First-principles data

Within r2SCAN+rVV10, Au<sub>i</sub> in zinc-blende InP is found to have a nearest-neighbor Au-P distance (charge state +1) of 2.49 Å.